## tetragonal Gd4BiSbS4 (P4/mmm)
DFT (PBEsol) results
remark: without LO-TO splitting
highest-frequency Γ mode without LO–TO splitting: 325 cm⁻¹